First-principles data

Fe2Te3Tl [Cmcm] (spins up-down-up-down) was studied in GGA-PBEsol, where its magnetic moment equals 0.00 Bohr magnetons per atom.